r2SCAN+SOC gives the Zrᵢ⁰ defect in Zr₄CO (space group Pnc2) (24-atom host supercell, chemical potentials taken from the elemental phases) (remark: doubtful: it includes the strain energy of another functional's geometry) a defect formation energy of 5.14 eV.
DFT-PBEsol gives the Sb_Te⁰ defect (site 8 of 9) in a sheet of Sc₂Bi₂Sb₂Te₉ (30-atom host supercell, chemical potentials taken from the elemental phases) a defect formation energy of 0.96 eV.
DFT-r2SCAN gives the V_Zn⁰ defect (site 3 of 3) in Sr₂Pd₄Zn₅ (space group Fmmm) (33-atom host supercell, chemical potentials taken from the elemental phases) a defect formation energy of 1.26 eV.
r2SCAN-L gives a neutral Al vacancy (site 1 of 2) in Sc2GaAl2N5 (space group R3m) (40-atom cell, from the pure elements) (remark: doubtful: it includes the strain energy of another functional's geometry) a defect formation energy of 7.50 eV.
r2SCAN+SOC gives a neutral Sc vacancy (8-fold site) in Sc4AgZnGa2 (space group R-3m) (32-atom cell, from the pure elements) (remark: doubtful: it includes the strain energy of another functional's geometry) a defect formation energy of 2.00 eV.
r2SCAN+rVV10 gives a neutral P vacancy (9-fold site) in MgMn6P4 (space group P-6m2) (33-atom cell, from the pure elements) a defect formation energy of 3.89 eV.
r2SCAN-L predicts that a neutral K vacancy in K2PtTe2 (space group C2/m) (35-atom cell, from the pure elements) (remark: doubtful: it includes the strain energy of another functional's geometry) has a defect formation energy of 2.36 eV.
DFT-PBEsol predicts that the V_Mg⁰ defect in MgGa₅ (space group C2/m) (36-atom simulation cell, Mg-rich chemical potentials) (remark: doubtful) has a defect formation energy of 0.68 eV.
vdW-DF2 gives the Cᵢ⁰ defect in Mg₄Au₃Bi (space group R3̄m) (32-atom host supercell, chemical potentials taken from the elemental phases) (remark: doubtful: it includes the strain energy of another functional's geometry) a defect formation energy of 2.85 eV.
AM05 predicts that the Cdᵢ⁰ defect in rhombohedral cadmium metastannate (40-atom host supercell, chemical potentials taken from the elemental phases) (remark: doubtful: it includes the strain energy of another functional's geometry) has a defect formation energy of 2.77 eV.
MACE-MPA-0 (machine-learned potential) gives a neutral In-on-Sc antisite (site 1 of 3) in Sc2InN3 (space group P2/m) (24-atom cell, from the pure elements) a defect formation energy of 4.56 eV.
DFT (LDA) gives the V_Ag⁰ defect (4-fold site) in SrAg₅Se₄ (space group Immm) (30-atom host supercell, chemical potentials taken from the elemental phases) (remark: doubtful: it includes the strain energy of another functional's geometry) a defect formation energy of 0.64 eV.
r2SCAN+rVV10 predicts that the V_Ir⁰ defect in LiTaIrAl (space group F4̄3m) (32-atom host supercell, chemical potentials taken from the elemental phases) has a defect formation energy of 6.53 eV.
DFT-HSE06 gives the V_Y⁰ defect (next to 2 Se and 4 Si) in Y₂SiSe (space group P4/mmm) (32-atom host supercell, chemical potentials taken from the elemental phases) (remark: doubtful: it includes the strain energy of another functional's geometry) a defect formation energy of 5.53 eV.
DFT-HSE06 gives a neutral Tl vacancy in Na2TlInS4 (space group P2/m) (32-atom cell, from the pure elements) (remark: doubtful: it includes the strain energy of another functional's geometry) a defect formation energy of 5.11 eV.
PBEsol+D3(BJ) predicts that a neutral Al vacancy (site 2 of 3) in GaAlAs2 (space group P3m1) (48-atom cell, from the pure elements) (remark: doubtful: it includes the strain energy of another functional's geometry) has a defect formation energy of 3.90 eV.
DFT (LDA) predicts that the P_Ni⁰ defect (site 1 of 3) in Ca₂Ni₄ZnP₃ (space group P4̄m2) (30-atom host supercell, chemical potentials taken from the elemental phases) (remark: doubtful: it includes the strain energy of another functional's geometry) has a defect formation energy of 1.55 eV.
r2SCAN+rVV10 predicts that a neutral Mn-on-Y antisite in BaYMnS4 (space group P21/m) (28-atom cell, from the pure elements) (remark: doubtful: it includes the strain energy of another functional's geometry) has a defect formation energy of 4.63 eV.
BEEF-vdW predicts that the V_O⁰ defect in CsMnO₆At (space group P312) (27-atom host supercell, chemical potentials taken from the elemental phases) (remark: doubtful: it includes the strain energy of another functional's geometry) has a defect formation energy of -0.06 eV.
DFT-PBEsol gives the Ag_Sb⁰ defect in Ba₃AgSb₂O₉ (space group P3̄m1) (45-atom host supercell, chemical potentials taken from the elemental phases) (remark: doubtful: a missing or small moment may come from starting with too little spin, or none) a defect formation energy of 4.74 eV.
DFT-r2SCAN gives the Cu_Rh⁰ defect (next to 4 Al and 4 Cu) in Rh₄CuAl₃ (space group Pmmm) (32-atom host supercell, chemical potentials taken from the elemental phases) a defect formation energy of 0.79 eV.
DFT-PBEsol predicts that the Zr_Sr⁰ defect in SrZrN₂ (space group R3̄m) (52-atom host supercell, chemical potentials taken from the elemental phases) (remark: doubtful) has a defect formation energy of -1.58 eV.
DFT-HSE06 gives the Bi_Se⁰ defect (site 1 of 2) in Sc₄BiSe₃ (space group Pmmm) (32-atom host supercell, chemical potentials taken from the elemental phases) (remark: doubtful: it includes the strain energy of another functional's geometry) a defect formation energy of 2.06 eV.
PET-OMat-S (machine-learned potential) gives the V_Cu⁰ defect in BaMgCu (space group P4/nmm) (24-atom host supercell, chemical potentials taken from the elemental phases) (remark: doubtful: it relaxed to a cell whose proportions differ from the given one's by over 8%) a defect formation energy of 0.40 eV.
DFT-PBEsol gives the Teᵢ⁰ defect in ordered Sr₀.₈Ca₀.₂Te (space group I4/mmm) (30-atom host supercell, chemical potentials taken from the elemental phases) a defect formation energy of 1.95 eV.
DFT-PBEsol gives the Nᵢ⁰ defect in Mg₁₅Bi (space group P6̄m2) (32-atom simulation cell, Bi-rich chemical potentials) a defect formation energy of -1.73 eV.
PET-OMat-S (machine-learned potential) gives a neutral Sn vacancy (site 1 of 2) in GeSiCSn (space group Pm) (32-atom cell, from the pure elements) a defect formation energy of -0.04 eV.
DFT-PBEsol predicts that the P_Ga⁰ defect (site 3 of 4) in Ga₂NP (space group Cm) (32-atom host supercell, chemical potentials taken from the elemental phases) (remark: doubtful) has a defect formation energy of 1.58 eV.
SG4 gives a neutral Ti-on-Hf antisite in HfTiN (space group P3m1) (27-atom cell, from the pure elements) (remark: doubtful: it includes the strain energy of another functional's geometry) a defect formation energy of 0.01 eV.
DFT-r2SCAN gives a neutral Pd vacancy (next to 3 Co and 9 Pd) in Co2Pd3 (space group R-3m) (35-atom cell, Pd-rich) (remark: doubtful: the cells may differ in a second way, such as a distortion that only some of them made, so their differences needn't come from the stated change) a defect formation energy of 1.27 eV.
DFT-HSE06 gives the Heᵢ⁰ defect in KHO (space group P2₁/c) (24-atom host supercell, chemical potentials taken from the elemental phases) a defect formation energy of 0.52 eV.
DFT-r2SCAN gives the Be_Zn⁰ defect in BeZnSe₂ (space group P4̄m2) (32-atom host supercell, chemical potentials taken from the elemental phases) a defect formation energy of -0.16 eV.